First-principles data

Compound	Symmetry	Case	Theory	Remark	⁹¹Zr quadrupole coupling constant C_Q [MHz]	Spin-up minus spin-down electron count in the atom's Voronoi cell [electrons]
monoclinic ZrO2	P21/c	oxygen–zirconium divacancy (V_O–V_Zr), charge -1, spin 1/2, on the O site with 3 Zr at a mean 2.09 Å, about C1 symmetry, nucleus: Zr with 7 O at 2.05 to 2.27 Å, 4.63 Å from the atom with the most spin	DD-PBE0 on HSE06 geometries	this charge is never the stable one	-24.2	0.002